Formula	Space group	System	Theory	Result
4H-SiC	-	carbon–aluminum defect pair (C(Si)–Al(Si)), 4H polytype, charge 0, spin 1/2, on the quasi-cubic site of Si and the quasi-cubic site of Si, about C1 symmetry, nucleus: C with 1 C at 1.59 Å, 2 Si at 1.94 Å and 1 Al at 2.16 Å, with the most spin	PBEsol on HSE06 geometries	isotropic HFCC for ¹³C 20.2 MHz; ¹³C anisotropic hyperfine parameter b (A∥ = a + 2b) 22.9 MHz; atomic spin population (Voronoi partitioning) 0.238 electrons
C	Fd-3m	substitutional sodium (Na(C)), charge -1, spin 1, about C2v symmetry, nucleus: C with 3 C at 1.47 to 1.48 Å and 1 Na at 1.87 Å, with the most spin, mean of 2 alike	HSE06	isotropic HFCC for ¹³C 45.4 MHz; ¹³C anisotropic hyperfine parameter b (A∥ = a + 2b) 36.8 MHz; atomic spin population (Voronoi partitioning) 0.585 electrons; atomic s spin population ρ_s (PAW sphere) 0.026 electrons; p-projected spin magnetization within the atom's PAW sphere 0.396 electrons